With GGA-PBEsol, we obtain for Hf5ZrVN7 in R3m, no. 160 (remark: not the ground state; doubtful) a DOS near EF (about ±0.4 eV) of 0.405 states/eV per atom.
With GGA-PBEsol, we obtain for a neutral O vacancy (site 1 of 3) in SrIrZnO5 in C2/c (32-atom cell) a DOS near EF (about ±0.4 eV) of 0.574 states/eV per atom, a spin polarization ratio near the Fermi energy of 2.16 %, a total spin magnetic moment of the cell of 0.283 μ_B and a largest single-site spin moment (m_max) of 0.349 μ_B.
Calculations on YCo2P2 in P-3m1, no. 164 with HISS yield a DOS near EF (about ±0.4 eV) of 0.394 states/eV per atom.
Calculations on the point defect Zn_Co in Co2HfSi2 in I4/mmm, no. 139 (substituted fraction x = 1/10) with GGA-PBEsol yield a DOS near EF (about ±0.4 eV) of 0.566 states/eV per atom.
With HSE, we obtain for AlPtNi12Cu2 in I4/mmm, no. 139 a DOS near EF (about ±0.4 eV) of 0.262 states/eV per atom, a spin polarization ratio near the Fermi energy of -11.16 % and a largest single-site spin moment (m_max) of 0.982 μ_B.
With r2SCAN+rVV10, we obtain for Sn substituting for Co in CsCl-type CoSi in Pm-3m (1 in 16) (remark: doubtful: the cells may differ in a second way, such as a distortion that only some of them made, so their differences needn't come from the stated change) a DOS near EF (about ±0.4 eV) of 0.369 states/eV per atom, a spin polarization ratio near the Fermi energy of 1.60 %, a total spin magnetic moment of the cell of 1.459 μ_B and a largest single-site spin moment (m_max) of 0.776 μ_B.
With vdW-DF-cx, we obtain for the neutral point defect H_i in Fe2Co5Ni5 in C2/m, no. 12 (cell size N_atoms = 36) a DOS near EF (about ±0.4 eV) of 1.052 states/eV per atom, a spin polarization ratio near the Fermi energy of -56.89 %, a total spin magnetic moment of the cell of 49.28 μ_B and a largest single-site spin moment (m_max) of 2.710 μ_B.
With HSE, we obtain for Sr4Ni4Sn7Si in Cm, no. 8 a DOS near EF (about ±0.4 eV) of 0.375 states/eV per atom and an alloy formation enthalpy from the Cmcm parent compounds SrNiSi2 and SrNiSn2 of 16.60 meV atom⁻¹.
Calculations on Cr3Rh4 in C2/m, no. 12 with GAM yield a DOS near EF (about ±0.4 eV) of 1.282 states/eV per atom.
With mBEEF, we obtain for a neutral Zr-on-Nb antisite in Zr4TiNbN6 in P3m1 (48-atom cell) a DOS near EF (about ±0.4 eV) of 0.351 states/eV per atom.
Calculations on Hf9In2Ga25 in I4/mmm, no. 139 (dopants far apart) with HSE03 yield a DOS near EF (about ±0.4 eV) of 0.233 states/eV per atom.
Calculations on the point defect Al_Zn in Pd7Au3Zn2 in Fmmm, no. 69 (substituted fraction x = 1/6) with r2SCAN+SOC yield a DOS near EF (about ±0.4 eV) of 0.630 states/eV per atom.
With optB88-vdW, we obtain for a neutral In vacancy (12-fold site) in CaIr2In7 in I4/mmm (30-atom cell) a DOS near EF (about ±0.4 eV) of 0.540 states/eV per atom.
With HSE, we obtain for the point defect Co_Ni (5-fold site) in La2PtNi3As4 in C222, no. 21 (substituted fraction x = 1/9) a DOS near EF (about ±0.4 eV) of 0.337 states/eV per atom.
Calculations on the neutral point defect V_Sn in CrSnO2 in R-3m, no. 166 (cell size N_atoms = 28) with optB88-vdW+U yield a DOS near EF (about ±0.4 eV) of 0.100 states/eV per atom, a spin polarization ratio near the Fermi energy of 7.37 %, a total spin magnetic moment of the cell of 20.92 μ_B and a largest single-site spin moment (m_max) of 3.017 μ_B.
Calculations on the neutral point defect Te_S (site 2 of 7) in W3VS7Te in P3m1, no. 156 (cell size N_atoms = 36) with HSE06+D3(BJ) yield a DOS near EF (about ±0.4 eV) of 0.055 states/eV per atom, a spin polarization ratio near the Fermi energy of -65.06 %, a total spin magnetic moment of the cell of 3 μ_B and a largest single-site spin moment (m_max) of 1.063 μ_B.
Calculations on CoRh2Pd12 in C2/m, no. 12 with GGA-PBEsol (remark: doubtful: it relaxed to a cell whose proportions differ from the given one's by over 8%) yield a DOS near EF (about ±0.4 eV) of 1.538 states/eV per atom, a spin polarization ratio near the Fermi energy of -9.43 %, a largest single-site spin moment (m_max) of 2.112 μ_B and an alloy formation enthalpy from the R-3m parent compounds RhPd4 and CoPd4 of 4.334 meV atom⁻¹.
Calculations on the neutral point defect H_i in Al3BN2P2 in P3m1, no. 156 (cell size N_atoms = 32) with HSE yield a DOS near EF (about ±0.4 eV) of 0.045 states/eV per atom.
With r2SCAN+rVV10, we obtain for Fe3Co2PtNi6 in Pmm2 a DOS near EF (about ±0.4 eV) of 0.546 states/eV per atom, a spin polarization ratio near the Fermi energy of -48.52 % and a largest single-site spin moment (m_max) of 3.180 μ_B.
Calculations on CaGa2Sn in P4/mmm, no. 123 with GGA-PBEsol yield a DOS near EF (about ±0.4 eV) of 0.460 states/eV per atom.
With GGA-PBEsol, we obtain for the neutral point defect V_Si (site 2 of 4) in SnSi4C in Imm2, no. 44 (cell size N_atoms = 30) a DOS near EF (about ±0.4 eV) of 0.139 states/eV per atom.
Calculations on CoPtPdNi5 in P4/mmm, no. 123 with r²SCAN yield a DOS near EF (about ±0.4 eV) of 1.021 states/eV per atom, a spin polarization ratio near the Fermi energy of -65.54 % and a largest single-site spin moment (m_max) of 2.103 μ_B.
With vdW-DF-cx, we obtain for In2ScAg2Pd in I4/mmm, no. 139 a DOS near EF (about ±0.4 eV) of 0.310 states/eV per atom.
With LDA, we obtain for the point defect Zn_Mg in MgYIn in P-62m, no. 189 (11.1% Zn doping) a DOS near EF (about ±0.4 eV) of 0.332 states/eV per atom.